Computed values

clean cubic TaN(100) in a distorted geometry, surface Ta atom (bonded to 5 N and H, and to C of the adsorbate; 0.6 Å below the adsorbate-free surface's top heavy atom) beside intact adsorbed AlMe2(OiPr), adsorbed at a surface density of 0.65 × 10¹⁴ per cm² by r²SCAN ΔSCF on r²SCAN+rVV10 geometries (remark: its lab check passed, but had no case like this; the thin slab distorts; the surface is metastable, as it has a lower form; the slab is probably too thin, so it may be 0.4 eV off; its calibration, in a metal, may not carry over) -> core-level Ta 4f7/2 binding energy (from the Fermi level, calibrated to one measured line) 23.87 eV
Ta(110) (clean surface), surface Ta atom (bonded to H and 10 Ta, and to Si of the adsorbate; 0.1 Å above the adsorbate-free surface's top heavy atom; Ta-Ta 2.75 to 3.60 Å, Ta-adsorbate Si 2.50 Å) beside reacted SiH3(NiPr2) (split into C6H14NSi (on Ta) and 3 × H (on Ta)), adsorbed at a surface density of 0.81 × 10¹⁴ per cm² by r²SCAN ΔSCF on r²SCAN+rVV10 geometries (remark: its lab check passed, but had no case like this; other products may be lower) -> core-level Ta 4f7/2 binding energy (from the Fermi level, calibrated to one measured line) 21.85 eV, core-level Ta 4f7/2 binding-energy shift (relative to the substrate's own line) 0.28 eV, initial-state part of the Ta 4f7/2 shift (relative to the substrate's own line) 0.29 eV, final-state (screening) part of the Ta 4f7/2 shift (relative to the substrate's own line) -0.01 eV